Ti5NiSb2 (I4/mcm) by r2SCAN meta-GGA -> site moments (Ni) 0.36 μB
Y3Ni8Sn (R3m) by r2SCAN meta-GGA -> nearest neighbours (Ni–Ni) 2.47 Å, nearest neighbours (Ni–Sn) 2.82 Å, nearest neighbours (Y–Ni) 2.86 Å
CaMn3P2 (C2/m) by r2SCAN meta-GGA -> states at the Fermi level 0.28 per eV per atom
Sr2TaNbO6 (Fm-3m) by r2SCAN meta-GGA -> permittivity at 633 nm (ε1) -1.3, permittivity at 633 nm (ε2) 0.77
RbKBeH4 (Cmcm) by r²SCAN shifted to the HSE06 gap -> onset of direct absorption at 1 per μm 5.65 eV, calculated onset above band gap 0.25 eV, onset of direct absorption at 10 per μm 5.95 eV, direct absorption at 589 nm 0.00 per μm, efficiency of an ideal solar cell 0.5 μm thick by direct absorption 0.0 %
NiIrZnSn (F-43m) by r2SCAN meta-GGA -> nearest neighbours (Ir–Sn) 2.67 Å, nearest neighbours (Ni–Zn) 2.67 Å
Ag3Sc3ZrSe8 (R-3m) by r2SCAN meta-GGA -> electrons per atom (filled shells, Ag 4d) 9.9, band centre from the valence band top (filled shells, Ag 4d) -3.27 eV, electrons per atom (filled shells, Sc 3d) 1.6, electrons per atom (filled shells, Zr 4d) 2.6, electrons per atom (filled shells, Se 4p) 4.8, band centre from the valence band top (filled shells, Se 4p) -2.68 eV
MnGaIrO6 (C2/c) by HSE06 hybrid DFT -> calculated least direct gap 1.13 eV
La6C2O2N (C2/m) by r2SCAN meta-GGA -> electrons per atom (filled shells, La 5d) 1.7, band centre from the Fermi level (filled shells, La 5d) -2.25 eV, electrons per atom (filled shells, La 4f) 0.2, band centre from the Fermi level (filled shells, La 4f) -2.26 eV, electrons per atom (filled shells, C 2p) 3.1, band centre from the Fermi level (filled shells, C 2p) -1.52 eV
ZrTaGe2Sb2 (P4mm) by r2SCAN meta-GGA -> states at the Fermi level 0.27 per eV per atom
IrCdTlH6 (P312) by r2SCAN meta-GGA -> calculated least direct gap 2.17 eV, calculated band gap with spin-orbit coupling 1.46 eV
Y2ScS3 (P-3m1) by r2SCAN meta-GGA -> colour CIELAB (L*) 89, colour CIELAB (a*) -4, colour CIELAB (b*) 36, colour CIELAB (C*) 36
La3Au2In4 (C2/m) by r2SCAN meta-GGA -> mean interband ε2 from 800 to 2500 nm 30
Mg4CdSe5 (P3m1) by r2SCAN meta-GGA -> r2SCAN gap without the coupling 2.21 eV
C6H6As2Cl4N2 (P-1) by r²SCAN+rVV10 -> elastic constant (C11) 13.0 GPa, elastic constant (C12) 5.9 GPa, elastic constant (C13) 7.7 GPa, elastic constant (C22) 26.5 GPa, elastic constant (C23) 7.9 GPa, elastic constant (C33) 20.1 GPa
CaAu2Ga (Pnma) by r2SCAN meta-GGA -> width of hyperbolic range 0.00 eV, mean interband ε2 from 800 to 2500 nm 39
calcite calcium carbonate by r2SCAN meta-GGA -> hole mass (in the ab plane) 2.6 m_e, hole mass (along c) 7.5 m_e
TlCeAlS4 (P2_1/m) by r²SCAN+rVV10 -> formation energy -1.4 eV/atom
Li4Np3Se8 (R-3m) by r²SCAN+rVV10 -> electron mass (in the ab plane) 17 m_e
Ge7Si9 (P1) by r²SCAN shifted to the HSE06 gap -> refractive index at long wavelengths 3.49, electronic permittivity 12.2, refractive index at 589 nm 4.09, birefringence at long wavelengths 0.004, birefringence at 589 nm 0.030, onset of direct absorption at 1 per μm 2.32 eV
Cs2RbF3 (Immm) by HSE06 hybrid DFT -> calculated band gap 7.3 eV
Ca5Mg4In (P4/mmm) by r2SCAN meta-GGA -> formation energy -0.2 eV/atom
BaTi4S8 (R-3m) by r2SCAN meta-GGA -> nearest neighbours (Ti–S) 2.43 Å, nearest neighbours (Ba–S) 3.12 Å
Ti3VN (Pm-3m) by r2SCAN meta-GGA -> interband ε2 (0.5 eV) 23, interband ε2 (0.75 eV) 49, interband ε2 (1 eV) 43, interband ε2 (1.25 eV) 30, interband ε2 (1.5 eV) 27, interband ε2 (2 eV) 19